Calculated properties

Calculations on Tl4Ru6O19 (thallium ruthenium oxide) (R3) with r2SCAN meta-GGA yield a volumetric mass density of 7.37 g/cm³, a formation energy with respect to competing phases of 90 meV/atom, a cohesive energy E_c of 4.40 eV atom⁻¹ and a N(E_F) of 0.19 per eV per atom. With r2SCAN meta-GGA, we obtain for ordered GeTe0.2S1.8 (P-4) a volumetric mass density of 3.38 g/cm³, a formation energy with respect to competing phases of 21 meV/atom and a cohesive energy E_c of 3.56 eV atom⁻¹.